Calculated properties

DFT (r2SCAN) gives Sr2ZnO2Br2 in C2/m (+1% biaxial strain in the (100) plane) an average volume per atom of 22.3 Å3/atom. GFN1-xTB (tight binding) predicts that ordered Sn<sub>0.1</sub>Si<sub>0.9</sub> in I-4 (same cell size and shape as GeSi<sub>9</sub>) has a lowest optical phonon frequency at Γ (imaginary shown as negative) of 95.79 cm^-1. MACE-MPA-0 (machine-learned potential) predicts that Y<sub>2</sub>NiAuC in P4/mmm has a lowest optical phonon frequency at Γ (imaginary shown as negative) of 42.42 cm^-1. DFT-PBEsol predicts that Sr<sub>2</sub>Hf<sub>3</sub>S<sub>8</sub> in C2/m (at 4 GPa) (remark: without LO-TO splitting) has a highest-frequency Γ mode without LO–TO splitting of 373 cm^-1. DFT-PBEsol predicts that Ga<sub>3</sub>AlP<sub>2</sub>Sb<sub>2</sub> in Amm2 has a theoretical E<sub>g</sub> (direct) of 0.181 eV. HISS gives Cu<sub>2</sub>CdSiS<sub>2</sub>Te<sub>2</sub> in C2 a theoretical band gap of 2.18 eV. hybrid DFT (HSE06) gives stannite Cu2ZnSiTe4 in I-42m a theoretical E<sub>g</sub> (direct) of 1.165 eV. When it is measured, the band gap is 1.47 eV (stannite, 300 K, direct). DFT-PBEsol predicts that TiAl2 in Cmmm (-2% biaxial strain in the (100) plane) (remark: without LO-TO splitting) has a highest-frequency Γ mode without LO–TO splitting of 379 cm^-1. hybrid DFT (HSE06) gives KBrCl2 in R-3m a theoretical E<sub>g</sub> (direct) of 4.006 eV. DFT-PBEsol gives In<sub>3</sub>Al<sub>3</sub>As<sub>3</sub>N<sub>2</sub>Sb in Cm (remark: doubtful: the cell and its end members may not have kept one structure) an In<sub>3</sub>Al<sub>3</sub>As<sub>5</sub>Sb–In<sub>3</sub>Al<sub>3</sub>N<sub>5</sub>Sb mixing energy (Cm endmembers as reference) of 99.17 meV per atom. DFT (r2SCAN) predicts that LaY<sub>5</sub>Mo<sub>2</sub>O<sub>12</sub> in P1 has a theoretical density of 5.543 g/cm³, a mean nearest-neighbor separation of 2.172 Å, a lattice constant a of 6.597 Å, a lattice parameter b of 6.602 Å, a c of 6.675 Å and a mean nearest-neighbour (NN) distance of yttrium for a coordination number of 6 of 2.286 Å. HSE06+D3(BJ) predicts that LiSO3F in C2/m (-1.5% biaxial strain in the (001) plane) (remark: without LO-TO splitting) has a highest-frequency Γ mode without LO–TO splitting of 1371 cm^-1. HSE12+SOC predicts that Ti3NbAl4 in Pm has a density of electronic states g(E) within roughly 0.2 eV on either side of the Fermi level of 0.310 states/eV per atom. hybrid DFT (HSE06) gives Ti<sub>3</sub>Mn in Immm (at 1.5 GPa) a density of electronic states g(E) within roughly 0.2 eV on either side of the Fermi level of 0.443 states/eV per atom and a mean Fermi speed of 4.265 10⁵ m/s. MACE-MPA-0 (machine-learned potential) predicts that Ba<sub>2</sub>O<sub>2</sub>Te in C2/m has a bulk modulus K of 46 GPa. DFT-PBEsol gives Cd3HgTe4 in Pmm2 a formation energy from the elements of -0.32 eV atom⁻¹. DFT (r2SCAN) predicts that Fr2CuF5 in P4/mmm has a lattice constant a of 6.697 Å, a c of 4.018 Å, a theoretical density of 5.571 g/cm³ and a mean nearest-neighbor separation of 2.208 Å. HISS predicts that Ag<sub>2</sub>ScGaSSe<sub>3</sub> in P1 (remark: doubtful) has a hole effective mass (harmonic mean over directions) of 1.086 mₑ. optB88-vdW gives ReMoSSe<sub>3</sub> in P3m1 (remark: doubtful: it includes the strain energy of another functional's geometry) a formation energy from the elements of -0.45 eV atom⁻¹. HISS gives LaPd<sub>4</sub>Zn in Cmmm (remark: without LO-TO splitting) a highest-frequency Γ mode without LO–TO splitting of 245 cm^-1. DFT-PBEsol gives Co4Ga3Ge in P4/mmm a bulk modulus K of 193 GPa. DFT-PBEsol predicts that BaGaGe in P-6m2 (on the lattice of BaAuGe) has a density of electronic states g(E) within roughly 0.2 eV on either side of the Fermi level of 0.555 states/eV per atom, a mean Fermi speed of 4.986 10⁵ m/s, an unscreened plasma energy averaged over polarisation directions of 4.027 eV, an intraband plasma frequency ω<sub>p</sub> (E ∥ ab) of 4.670 eV, an unscreened plasma frequency along c of 2.240 eV and a (ρλ)_avg over directions of 18.09 10⁻¹⁶ Ω m². DFT (r2SCAN) predicts that GaAl<sub>3</sub>Sb<sub>2</sub>As<sub>2</sub> in Pmm2 has a hole effective mass (harmonic mean over directions) of 0.197 mₑ, a highest zone-center phonon frequency of the computed cell of 355.2 cm^-1 and a GaAl<sub>3</sub>As<sub>4</sub>–GaAl<sub>3</sub>Sb<sub>4</sub> mixing energy (Pmm2 endmembers as reference) of 38.12 meV per atom. hybrid DFT (HSE06) gives Zn<sub>3</sub>Al in I4/mmm an average volume per atom of 15.7 Å3/atom.